Calculated properties

compound; symmetry; theory; ΔE(VB1–VB2) [eV]
monoclinic Li2ScHP2O8; P21; r2SCAN; 0.00
orthorhombic InKCs2As2; Ibam; r2SCAN+rVV10; 0.04
CsBa2I5; Immm; r2SCAN+rVV10; 0.10
monoclinic C4H9NO4S; Pc; r2SCAN+rVV10; 0.00